Calculated properties

Hf on Ga's site in Ga3AlP4 (P-43m) (an ordered alloy) was studied in DD-RSH-CAM, where its closest hafnium–phosphorus distance, charge state +1 equals 2.50 Å, its displacement of Hf from the lattice site in charge state +1 equals 0.02 Å, its closest hafnium–phosphorus distance, charge state 0 equals 2.49 Å and its displacement of Hf from the lattice site in charge state 0 equals 0.02 Å.